r²SCAN+rVV10 predicts that a surface Zr atom (bonded to 6 O, and to N of the adsorbate; 1.3 Å below the adsorbate-free surface's top heavy atom) beside intact adsorbed BuNH2 on surface-hydroxylated m-ZrO$_{2}$($\bar{1}$11) (4.5 OH_br/nm²) (adsorbate coverage of 0.75 per nm²) (remark: a bond of the surface opens) has a shortest Zr–O bond length of 2.06 Å, a distance from Zr to its farthest bonded O neighbor of 2.25 Å and a Zr–N(ads) bond length of 2.40 Å.